Calculated properties

* MoOCl3 (space group C2): BEEF-vdW largest on-site spin moment 0.785 μB